DFT results

Formula; Symmetry; System; Functional; Result
GaAlAsSb; R3m; +4.5% shear strain between [1-100] and [11-20]; SevenNet-l3i5+D3(BJ) (machine-learned potential); lowest optical phonon at the zone centre (negative if imaginary) 57.78 cm⁻¹
Al3Ag; P4/mmm; cell parameters taken from CuAl3; DFT-PBE; lowest optical phonon at the zone centre (negative if imaginary) 98.80 cm⁻¹
half-Heusler NiScSb; -; -; DFT (LDA); lowest optical phonon at the zone centre (negative if imaginary) 210.8 cm⁻¹
2H beta-gallium selenide; -; -; PBE+D3(BJ); lowest optical phonon at the zone centre (negative if imaginary) 19.07 cm⁻¹
Ag3Ni3Sn2; R3m; -; PET-OMat-S (machine-learned potential); lowest optical phonon at the zone centre (negative if imaginary) 29.27 cm⁻¹
GaAlP2; P3m1; -; GFN1-xTB (tight binding); lowest optical phonon at the zone centre (negative if imaginary) 81.55 cm⁻¹
wurtzite SiGe; -; ε = +2.4% along [11-20], all other strain components zero; DFT (LDA); lowest optical phonon at the zone centre (negative if imaginary) 71.37 cm⁻¹
Ga2MnTa; Cmmm; -; PET-OMat-S (machine-learned potential); lowest optical phonon at the zone centre (negative if imaginary) 81.36 cm⁻¹
Ni4PtCoMn2; Pmm2; -; PET-OMat-S (machine-learned potential); lowest optical phonon at the zone centre (negative if imaginary) 118.8 cm⁻¹
SnZrSr2O6; I4/m; uniaxial strain ∥ [001]: +0.8%; DFT-PBEsol; "lowest optical phonon at the zone centre (negative if imaginary) -71.05 cm⁻¹; mean electronic relative permittivity 4.377; long-wavelength refractive index (mean over directions) 2.092; birefringence (extraordinary less ordinary index) 0.033"
FeCo3; Pm-3m; -; DFT-PBE; lowest optical phonon at the zone centre (negative if imaginary) 190.1 cm⁻¹
PTaO4; Cmmm; -; MACE-MPA-0+D3(BJ) (machine-learned potential); lowest optical phonon at the zone centre (negative if imaginary) -177.3 cm⁻¹
GaInSe2; -; 2D sheet; PBE+D3(BJ); lowest optical phonon at the zone centre (negative if imaginary) 42.15 cm⁻¹
Bi2Se2Te; -; 2D sheet, strained -1% along both in-plane axes; DFT (LDA); lowest optical phonon at the zone centre (negative if imaginary) 44.06 cm⁻¹
PtSe; -; 2D sheet; DFT-PBEsol; lowest optical phonon at the zone centre (negative if imaginary) 107.0 cm⁻¹
LiPtAgGa; F-43m; -; DFT-PBE; lowest optical phonon at the zone centre (negative if imaginary) 124.1 cm⁻¹